{"compound": "Li5VSi2O9", "space_group": "P1", "method": "r2SCAN", "density [g/cm³]": 2.59, "energy above competing phases [meV/atom]": 72, "cohesive energy [eV/atom]": 5.42}